DFT results

We ran r2SCAN+rVV10 on tetragonal Tl2GeI2Cl2 in I4/mmm, No. 139 and found that its theoretical least direct gap is 1.51 eV and its theoretical band gap with spin-orbit coupling is 1.46 eV.
We ran r2SCAN + SOC on cubic Na10Be4Si4O17 in P-43m, No. 215 and found that its valence spin splitting is 0.00 meV and its conduction spin splitting is 0.00 meV.
We ran DFT (r2SCAN) on Ti5Ga2Si in I4/mcm and found that its net magnetic moment is 0.52 μB/atom.
When monoclinic Sr2CaUS6 in P2_1/c, No. 14 is calculated with r2SCAN + SOC, the r2SCAN gap with the coupling is 1.05 eV.